DFT-HSE06 predicts that Mg2CdZnO4 [Cm] (+0.5% biaxial strain in the (001) plane) has a computed band gap of 2.95 eV.
PET-MAD-S 1.6 (machine-learned potential) predicts that SrCa2PbSe4 [P2/m] has an E_form of -1.92 eV atom⁻¹.